Computed values

formula; space group; system; functional; result
BiAlO3; R3m, No. 160; valence-band holes; HSE06 + SOC; "Seebeck coefficient at 600 K (doping 1e+18 per cm³) 780 μV/K; Seebeck coefficient at 600 K (doping 1e+19 per cm³) 582 μV/K; Seebeck coefficient at 600 K (doping 1e+20 per cm³) 388 μV/K; Seebeck coefficient at 600 K (doping 1e+21 per cm³) 214 μV/K"
orthorhombic BaNi2P4; -; valence-band holes; HSE06 + SOC; "Seebeck coefficient at 600 K (doping 1e+18 per cm³) 12 μV/K; Seebeck coefficient at 600 K (doping 1e+19 per cm³) 12 μV/K; Seebeck coefficient at 600 K (doping 1e+20 per cm³) 12 μV/K; Seebeck coefficient at 600 K (doping 1e+21 per cm³) 12 μV/K"
RbOH; Cmc21, No. 36; n-type conduction; HSE06 + SOC; "Seebeck coefficient at 600 K (doping 1e+18 per cm³) -468 μV/K; Seebeck coefficient at 600 K (doping 1e+19 per cm³) -273 μV/K; Seebeck coefficient at 600 K (doping 1e+20 per cm³) -106 μV/K"
Cs4Sb2O5; Cm; holes; HSE06 + SOC; "Seebeck coefficient at 600 K (doping 1e+18 per cm³) 717 μV/K; Seebeck coefficient at 600 K (doping 1e+19 per cm³) 519 μV/K; Seebeck coefficient at 600 K (doping 1e+20 per cm³) 322 μV/K; Seebeck coefficient at 600 K (doping 1e+21 per cm³) 128 μV/K"
CdMoTeO6; P-421m, No. 113; valence-band holes; r2SCAN + SOC; "Seebeck coefficient at 600 K (doping 1e+18 per cm³) 821 μV/K; Seebeck coefficient at 600 K (doping 1e+19 per cm³) 623 μV/K; Seebeck coefficient at 600 K (doping 1e+20 per cm³) 424 μV/K; Seebeck coefficient at 600 K (doping 1e+21 per cm³) 224 μV/K"
CaTa2O6; C2/m, No. 12; n-type conduction; r2SCAN + SOC; "Seebeck coefficient at 600 K (doping 1e+18 per cm³) -708 μV/K; Seebeck coefficient at 600 K (doping 1e+19 per cm³) -510 μV/K; Seebeck coefficient at 600 K (doping 1e+20 per cm³) -318 μV/K; Seebeck coefficient at 600 K (doping 1e+21 per cm³) -159 μV/K"
KInBr3; P-3; holes; HSE06 + SOC; "Seebeck coefficient at 600 K (doping 1e+18 per cm³) 684 μV/K; Seebeck coefficient at 600 K (doping 1e+19 per cm³) 485 μV/K; Seebeck coefficient at 600 K (doping 1e+20 per cm³) 288 μV/K; Seebeck coefficient at 600 K (doping 1e+21 per cm³) 95 μV/K"
layered perovskite Ca3Ti2O7; -; n-type conduction; r2SCAN + SOC; "Seebeck coefficient at 600 K (doping 1e+18 per cm³) -651 μV/K; Seebeck coefficient at 600 K (doping 1e+19 per cm³) -453 μV/K; Seebeck coefficient at 600 K (doping 1e+20 per cm³) -256 μV/K; Seebeck coefficient at 600 K (doping 1e+21 per cm³) -74 μV/K"